First-principles data

HSE predicts that SrCu4Sb2 [#166] has a frequency of the lowest Γ-point optical mode (negative values denote imaginary frequencies) of 19.41 cm-1.